First-principles data

According to SevenNet-0+D3(BJ) (machine-learned potential), rhombohedral Ba3SiS4O (R3m) has a volume per atom of 27.7 A^3/atom.